Calculated properties

compound & symmetry & case & method & E$_{surf}$ [J/m²] \\
\hline
LiScAl2 & P4/mmm & (111) surface & r²SCAN+rVV10 & 1.31 \\
CsF$_6$Ta & No. 148 & (3$\bar{2}$$\bar{1}$2) surface plane & r²SCAN+rVV10 & 0.24 \\